First-principles data

With rMS-RPBEl, we obtain for tetragonal ordered FeSi$_{0.5}$Ge$_{0.5}$ (P4/mmm, tetragonal) a ΔE$_{mix}$ vs. Pm$\bar{3}$m FeSi and Pm$\bar{3}$m FeGe of 39.92 meV per atom.